DFT results

A surface In atom (bonded to 6 O; 0.8 Å below the surface's top heavy atom) of bare bixbyite In2O3(111) was studied in HSE06 ΔSCF on r²SCAN+rVV10 geometries, where its XPS chemical shift of In 3d5/2 from the substrate component equals -0.55 eV.
Within r²SCAN+rVV10, wurtzite Al0.67Sc0.33N with B on 8.33% of the cation sites ((0001) film at -2% biaxial strain, one quasi-random Al28Sc16B4N48 cell) (remark: this method missed its lab check) is found to have an ε∞,⊥ of 5.10 and an ε∞,∥ of 5.30.
W segregant at the coincidence interface between Rh(111) and β-Si3N4(0001) (1.56 nm² of interface per solute atom, surface cell ratio 25:3, relative rotation 30°, residual Si3N4 strain 2% / 2%) was studied in r2SCAN (remark: not checked against measurements; an idealized interface, with no sites tried inside the Si3N4), where its lowest segregation energy, referenced to a substitutional site in bulk Rh (negative values favour segregation) equals -0.24 eV.
the ionization of [MoO2(C6H7O7)(OH)] in water to its conjugate base [MoO2(C6H6O7)(OH)]⁻ and H⁺ (ligand, in any protonation state: citrate) was studied in r²SCAN-D4/SMD//B3LYP-D4 with 12 explicit outer waters (remark: the same calculation in ωB97M-V/SMD missed its lab check; the method's mean absolute error on like measurements is 2.6 log units), where its pK_a at 25 °C equals 0.6.
Within ωB97M-V//ωB97X-D3(BJ), the gas-phase dissociative ionization e⁻ + AlMe2(OMe) → AlMe2⁺ + OCH3 + 2 e⁻ (remark: not checked against measurements) is found to have a 0 K thermochemical limit for the reaction of 11.03 eV.
Within rev-vdW-DF2, H2* dissociation to 2 H* on Cp/Ru(0001) at 2.5 Cp/nm² (surface cell area 1.59 nm²) (remark: this method missed its lab check on clean surfaces' barriers; the top lies below the separated reactants or products) is found to have an Ea,rev (from separately adsorbed products) of 1.02 eV and a transition-state energy relative to the gas-phase reactant of -0.45 eV.
Within ωB97X-D3(BJ), the pre-reactive complex for gas-phase ligand exchange between NbCl5 and SiH3N(CH3)2 to give Nb(N(CH3)2)Cl4 and SiH3Cl (multiplicity = 1) is found to have a S − S(separated reactants) at 298 K and 1 bar of -195.1 J/(mol K) and an overall charge on the first reactant's atoms by Hirshfeld (stockholder) partitioning of -0.11 e.
SiMe3(NHSiMe3) adsorbed on bare Si0.5Ge0.5(100), with buckled dimers (p(2×2)) (0.82 intact molecules per nm²) was studied in rev-vdW-DF2//r²SCAN+rVV10 (remark: the same calculation in r2SCAN+rVV10 missed its lab check; one random arrangement of the alloy), where its adsorption energy E_ads (negative = exothermic) equals -0.78 eV.
A surface Al atom (bonded to 6 Ru and 3 Al, and to Ti of the adsorbate; 0.2 Å below the adsorbate-free surface's top heavy atom; one of 2 alike) beside intact adsorbed TiI4 on pristine RuAl (110) facet (θ = 1.00 nm⁻²) was studied in RPBE ΔSCF on r²SCAN+rVV10 geometries (remark: its lab check passed, but had no case like this; partly dissociated, with a bond stretched by over 18%; its calibration, in a metal, may not carry over; at best metastable, as a reacted form is lower), where its binding energy of the Al 2p3/2 photoemission line (zero at the Fermi level, calibrated using one measured line) equals 71.64 eV.
Within rev-vdW-DF2//PBE0-D3(BJ), the gas-phase reaction ZnCl2 → ZnCl + Cl is found to have a ΔHr(T = 298 K) of 412.9 kJ/mol.
polar orthorhombic ZrO2 with Sn substituting for 3.12% of the cations (no applied stress, one quasirandom Zr31SnO64 supercell, single-domain homogeneous reversal, Pbcm-mediated, O crossing from one side of the cation planes to the other) was studied in r2SCAN (remark: not checked against measurements), where its polarization reversal barrier equals 143.0 meV per formula unit, its energy difference between the reversed and initial states at fixed dopant positions equals 0.1 meV per formula unit and its switched charge density along c divided by two (Ps) equals 69.2 μC cm⁻².
Within ωB97M-V//ωB97X-D3(BJ), bond cleavage in gaseous SiClI⁻ yielding SiCl⁻ and a neutral I atom (remark: not checked against measurements) is found to have a dissociation energy D_0 of 3.23 eV.
Within r²SCAN+rVV10, the etch step (*Ge)SiCl3 → *GeCl + SiCl2(g) (SiCl2 leaving; once the site has reacted with 2 Cl2; Ge in place of two of the site's Si neighbours) on Si(100)-(2×1) passivated with one Cl per dimer atom (two per dimer) (1.18 nm² surface cell) (remark: includes the strain of a crowded layer) is found to have a d(Ge–Cl) of the new bond in the product of 2.32 angstrom.
Ta on the Al site in tantalum trialuminide (Al3Ta) (I4/mmm) (D0_22-ordered, aluminum site at Wyckoff 2b) was studied in RPBE + dilute-defect thermodynamics (remark: not checked against measurements), where its low-temperature effective formation energy at exact stoichiometry equals 1.15 eV.
Within DD-PBE0 on HSE06 geometries, a missing Si atom in sinoite (disilicon dinitride oxide) (charge -1, spin 1/2, about C1 symmetry, nucleus: N with 2 Si at 1.71 Å, with the most spin) (remark: this charge is never the stable one) is found to have an isotropic part of the nitrogen-14 hyperfine tensor of 28.0 MHz, a ¹⁴N dipolar HFCC A_dip (A∥ = A_iso + 2A_dip) of 39.7 MHz, a quadrupolar coupling constant CQ for nitrogen-14 of 5.50 MHz and a net unpaired spin inside the atomic Voronoi polyhedron of 0.867 electrons.
the aqueous half-reaction [MoO(H2O)5]²⁺ + e⁻ ⇌ [Mo(OH)2(H2O)4]⁺ was studied in r²SCAN-D4/SMD//B3LYP-D4 with 12 explicit outer waters (remark: the method's mean absolute error on like measurements is 0.30 V; a structure keeps a stray imaginary mode), where its standard reduction potential on the SHE scale equals 0.11 V.
Within RPBE on rescaled r²SCAN geometries, an unsupported 0.64-nm-thick nanosheet with (001) faces, made of rhodium monosilicide (RhSi) (Pnma) (8-atomic-layer slab, Si-terminated on both sides, unrelaxed spacing of 0.93 Å to the subsurface Rh layer) is found to have a Fermi-level DOS per atom of 0.494 states/(eV atom).
Within scalar-relativistic LDA, an isolated pair of neutral Ta and Bi atoms (lowest electronic state found, spin-unrestricted) (remark: unlike r2SCAN's) is found to have a difference between the numbers of majority- and minority-spin electrons at 2 Å of 0.00, a difference between the numbers of majority- and minority-spin electrons at 2.2 Å of 0.00 and a difference between the numbers of majority- and minority-spin electrons at 2.4 Å of 0.00.
Within harmonic transition-state theory on RPBE//rev-vdW-DF2, the surface reaction SiCl2_ads → SiCl_ads + Cl_ads on single-crystal Mo(321) (remark: no saddle, as the path falls straight to the products; a reactant or product has no intact minimum; further bonds break past the saddle) is found to have a log10 of the reverse rate constant in s⁻¹ at 300 °C, per site at unit coverages of 0.8.
Within HSE06 at r²SCAN's lattice, a pair made of interstitial H and Al substituting for Ga in alpha-gallium mononitride (charge -1, Cs symmetry, local vibrational mode: the highest of 6) is found to have an ω_harm of 1551 1/cm.
hexafluorobutadiene adsorbed on TiN(111), with a full layer of O in the places of the next N, and H on one O in three (coverage 1.08 per nm², reacted: split into C4HF5 (with H from the surface, unbound) and HF (with H from the surface, unbound), 1 C-F bond opened) was studied in vdW-DF2 (remark: not checked against measurements; an idealized termination; other products may be lower), where its reactive adsorption energy relative to the gas-phase molecule (negative = exothermic) equals -2.76 eV.
the gas-phase reaction AlH2(iPr) → AlH + C3H8 was studied in PBE0-D3(BJ) (remark: not checked against measurements), where its 298 K reaction enthalpy equals 97.7 kJ/mol and its reaction entropy at a temperature of 298 K and a pressure of 1 bar equals 120 J/(mol K).
polar orthorhombic (Pca21) HfO2 with Y on 6.25% of the cation sites and compensating vacancies on 1.56% of the O sites, with the dopants filling adjacent cation planes in turn, normal to the polar phase's b axis (tetragonal-phase-mediated homogeneous ferroelectric switching, Hf30Y2O63 supercell, zero external stress) was studied in r2SCAN (remark: not checked against measurements), where its polarization reversal barrier equals 63.8 meV per formula unit and its energy difference between the reversed and initial states at fixed dopant positions equals 7.4 meV per formula unit.
A Ga atom (neighbours O at 1.86, 1.87, 1.95 and 2.17 Å; H at 1.57 Å; nearest metal Ga at 2.85 Å; 1.58 Å from the defect) at interstitial H (charge -1; as H on metal; nearest metals Ga at 1.6 Å, Ga at 2.8 Å, Ga at 2.9 Å, Ga at 3.0 Å and Ga at 3.2 Å) in amorphous-phase Ga2O3 was studied in r2SCAN (remark: not checked against measurements; a learned potential made the glass; usually not the lowest form at this charge; without the cell's charged background, about 0.2 eV higher per unit of positive charge; with the core hole its sign may differ), where its initial-state chemical shift of the Ga 1s binding energy from its mean in the defect-free film equals -0.48 eV and its initial-state Ga 1s core-level shift (CLS) from the same atom's binding energy in the pristine structure equals -0.84 eV.